DFT results

formula & system & method & remark & infrared intensity (per cell, summed over both in-plane directions) [km/mol] \\
\hline
alpha-cristobalite SiO$_2$ (101) surface carrying 4.9 × 10¹⁴ single silanols/cm² & band of the antisymmetric Si-O stretch of OH bonded to Si (one mode per cell) at the reacting site after the step Si-O-H* + HfCl4 → Si-O-HfCl3* + HCl (earlier: SiCl4 binds at O-H and loses Cl as HCl, then H2O replaces the grafted group's Cl with OH, releasing HCl (three times)), 1.6 nm² cell & PBEsol & not checked against measurements; the product may have lower forms; rough, from few k-points & 210 \\